Simulation summary

With HSE06 on r²SCAN geometries, we obtain for an O atom (bonded to 3 Ga; 3.62 Å from the defect) at an O vacancy holding one H (charge -1; as H on metal; the missing O was bonded to 1 In and 2 Ga; nearest metals Ga at 1.7 Å, In at 1.9 Å, Ga at 2.1 Å, Ga at 3.1 Å and Ga at 3.6 Å) in amorphous In-Ga-O with In:Ga = 1:5 (remark: such values missed their lab check; a learned potential made the glass; metals trap two of the electrons, and in HSE06 such forms are almost never as stable as charge +1; the sign means little, as η is near 1) a C_Q(¹⁷O) of -5.51 MHz.
Calculations on an O atom (bonded to 3 Ga at 1.80 to 1.91 Å) in amorphous Ga-Zn-O with Ga:Zn = 5:1 (quenched structure 7, no defects) with r²SCAN with semicore states (remark: such values missed their lab check; a learned potential made the glass) yield a C_Q(¹⁷O) of 4.87 MHz.
With r²SCAN with semicore states, we obtain for an O atom (bonded to 3 In and 1 Zn at 1.89 to 2.36 Å) in amorphous In-Zn-O with In:Zn = 1:2 (quenched structure 5, no defects) (remark: such values missed their lab check; a learned potential made the glass) a C_Q(¹⁷O) of 1.28 MHz.
Calculations on an O atom (bonded to 3 In and 1 Ga; 2.68 Å from the defect) at an O vacancy (charge 0; the missing O was bonded to 2 In and 2 Ga; nearest metals In at 1.9 Å, Ga at 2.1 Å, Ga at 2.2 Å, In at 2.4 Å and Zn at 2.9 Å) in amorphous In-Ga-Zn-O (In:Ga:Zn = 2:1:2) with DFT-r2SCAN (remark: such values missed their lab check; a learned potential made the glass; it may ionize in a larger cell) yield a C_Q(¹⁷O) of 1.93 MHz and a η (EFG) of 0.42.
With DFT-r2SCAN, we obtain for an O atom (bonded to 2 In, 1 Ga and 1 Zn; 3.22 Å from the defect) at an O vacancy (charge +2; the missing O was bonded to 1 In, 2 Ga and 1 Zn; nearest metals Zn at 2.4 Å, Ga at 2.5 Å, In at 2.8 Å, Ga at 2.9 Å and Ga at 3.5 Å) in amorphous In-Ga-Zn oxide (In:Ga:Zn = 3:2:1) (remark: such values missed their lab check; a learned potential made the glass) a C_Q(¹⁷O) of -2.90 MHz and a η (EFG) of 0.72.
With HSE06 on r²SCAN geometries, we obtain for an O atom (bonded to 1 In, 1 Ga and 2 Zn; 2.53 Å from the defect) at interstitial H (charge -1; as H on metal; nearest metals In at 1.8 Å, Zn at 1.9 Å, Ga at 2.3 Å, In at 2.6 Å and In at 3.5 Å) in amorphous In-Ga-Zn-O (In:Ga:Zn = 2:3:1) (remark: such values missed their lab check; a learned potential made the glass; usually not the lowest form at this charge; includes a lasting rearrangement of the glass) a C_Q(¹⁷O) of -3.15 MHz.
With r²SCAN with semicore states, we obtain for an O atom (bonded to 1 In and 3 Zn at 1.88 to 2.22 Å) in amorphous In-Zn oxide (In:Zn = 1:5) (defect-free, quenched sample 6) (remark: such values missed their lab check; a learned potential made the glass; the sign means little, as η is near 1) a C_Q(¹⁷O) of 1.25 MHz.
Calculations on an O atom (bonded to 1 In and 2 Ga; 3.34 Å from the defect) at an O vacancy (charge 0; the missing O was bonded to 3 In and 1 Ga; nearest metals In at 1.5 Å, In at 2.4 Å, Ga at 2.5 Å, In at 2.6 Å and In at 2.8 Å) in amorphous In-Ga-O with In:Ga = 3:1 with DFT-r2SCAN (remark: such values missed their lab check; a learned potential made the glass; it may ionize in a larger cell; includes a lasting rearrangement of the glass) yield a C_Q(¹⁷O) of 5.72 MHz and a η (EFG) of 0.07.
With LAK on r²SCAN geometries, we obtain for an O atom (bonded to 2 In and 2 Zn at 1.99 to 2.27 Å) in amorphous In-Zn-O with In:Zn = 1:3 (quenched structure 6, no defects) (remark: such values missed their lab check; a learned potential made the glass) a C_Q(¹⁷O) of 2.25 MHz.
With DFT-r2SCAN, we obtain for an O atom (bonded to 2 In and 1 Zn; 3.09 Å from the defect) at an O vacancy (charge 0; the missing O was bonded to 2 In and 1 Ga; nearest metals In at 1.6 Å, Ga at 1.7 Å, In at 2.4 Å, Zn at 3.3 Å and In at 3.6 Å) in amorphous In-Ga-Zn oxide (In:Ga:Zn = 5:1:6) (remark: such values missed their lab check; a learned potential made the glass; it may ionize in a larger cell) a C_Q(¹⁷O) of 6.30 MHz and a η (EFG) of 0.51.
With LAK on r²SCAN geometries, we obtain for an O atom (bonded to 2 Ga and 1 Zn; 2.61 Å from the defect) at interstitial H (charge -1; as H on metal; nearest metals Ga at 1.8 Å, In at 2.1 Å, Ga at 2.5 Å, Zn at 2.6 Å and Ga at 2.6 Å) in amorphous In-Ga-Zn-O (In:Ga:Zn = 1:3:2) (remark: such values missed their lab check; a learned potential made the glass; usually not the lowest form at this charge) a C_Q(¹⁷O) of 5.47 MHz.
With LAK on r²SCAN geometries, we obtain for an O atom (bonded to 3 Ga; 2.75 Å from the defect) at an O vacancy (charge +2; the missing O was bonded to 2 Ga and 1 Zn; nearest metals Ga at 2.3 Å, Ga at 2.5 Å, Ga at 2.6 Å, Zn at 3.1 Å and Ga at 3.4 Å) in amorphous Ga-Zn-O with Ga:Zn = 2:1 (remark: such values missed their lab check; a learned potential made the glass) a C_Q(¹⁷O) of 5.44 MHz.